First-principles data

According to rev-vdW-DF2, the reaction AlCpCl2* → AlCl2* + (Cp)* on Al/Ni-terminated NiAl(110) (remark: this method puts whole depositions too far uphill) has a reaction energy relative to isolated adsorbed species, without coadsorbate interactions of 0.00 eV.

At the DD-PBE0 on HSE06 geometries level, a N monovacancy in β-Si3N4 (-2 charge state, spin-1/2, at the N site with 3 Si neighbors at an average distance of 1.74 Å, near-Cs symmetry) shows a N↑ − N↓ summed over all N atoms of 0.29 electrons and a N↑ − N↓ summed over all Si atoms of 0.71 electrons.

At the transition-state theory on HSE06-D3(BJ)//r²SCAN+rVV10 level, the reaction O-[C3H9Si]* + Ru(dmpd)2 → O-Ru(dmpd)* + [C3H9Si]dmpd (Ru(dmpd)2 = bis(2,4-dimethylpentadienyl)ruthenium) at a full inhibitor layer of (dimethylamino)trimethylsilane (bound by SiMe3(NMe2) + H* → SiC3H9* + C2H7N; 2.8 per nm²), less one molecule per cell, on OH-terminated amorphous SiO2 (4.1 OH nm⁻²) (1.45 nm² supercell, gas pressure 10 Pa) (remark: not checked against measurements; from a constrained structure, not a true saddle; one patch of a glass that a learned potential made; the final products' energy is unknown; the slab has a lower form; with estimated vibrations) shows a log10 of the site-normalized net reaction rate in s⁻¹ at 150 °C, with competing channels neglected of -28.0, a log10 of the site-normalized net reaction rate in s⁻¹ at 250 °C, with competing channels neglected of -22.9 and a log10 of the site-normalized net reaction rate in s⁻¹ at 350 °C, with competing channels neglected of -19.4.

According to HISS, N on the O site in InGaZnO4 (P2/m, no. 10) (ordered cation arrangement, at the O site with 2 Ga and 2 Zn nearest neighbours, mean distance 1.99 Å, net magnetization 1 μB in charge state +2 and 2 μB in charge state +1, metastable structure in charge state +1) (remark: one charge is never the lowest (negative U)) has a mass-weighted structural difference ΔQ = (Σ mi ΔR_i²)^½ between charge states +2 and +1 of 3.88 amu^½ Å and a largest atomic displacement between the +2 and +1 charge states of 0.21 Å.

At the transition-state theory on rev-vdW-DF2//r²SCAN+rVV10 level, the reaction Hf(NMe2)4 → C8H23HfN4* + H* (by C-H scission; Hf(NMe2)4 = tetrakis(dimethylamido)hafnium) at a full inhibitor layer of butyl(dimethylamino)dimethylsilane (bound by SiMe2(nBu)(NMe2) → SiC8H20N* + ½ H2; 2.0 per nm²), less one molecule per cell, on bare W(110) slab (1.48 nm² supercell, gas pressure 10 Pa) (remark: not checked against measurements; other bonds change too; with estimated vibrations) shows a log10 of the reverse rate constant in s⁻¹ at 250 °C of 0.3.

According to r2SCAN, a N interstitial in YSi (Cmcm, no. 63) (remark: not checked against measurements) has a ΔEf relative to the most stable N site (Y-rich limit set by E_f = 0 for a native defect) of 0.61 eV, a ΔEf relative to the most stable N site (Si-rich limit set by E_f = 0 for a native defect) of 0.00 eV and a relative formation energy of N (most stable site = 0) at chemical potentials midway between the two limits of 0.00 eV.

At the rev-vdW-DF2 level, the band of the symmetric Si-H stretch of SiH3 bonded to Ge (2 modes per cell) at the reacting site after the step Si2H6(g) → SiH3* + SiH3* (at the two atoms of one dimer (bare Ge and bare Ge)) on otherwise H-covered Ge(001)-2×1 (2.6 nm² cell) (remark: not checked against measurements; the product may have lower forms) shows an integrated IR absorption intensity per cell, polarised along the surface normal of 35 km/mol.

According to r²SCAN+rVV10, a shorted capacitor of polar (Pca21) Hf0.5Zr0.5O2 (001) between Ti-ended TiN(111) electrodes (8 cation planes thick, ordered alloy, rock-salt TiN strained to fit the film, abrupt single-domain model, polarization counted from cubic fluorite, with 1/2 N added for each outermost cation at its top interface, polarized away from the top interface) (remark: not checked against measurements; the film became distorted at an interface) has a Pz(film center)/Pz(bulk) of 85 %.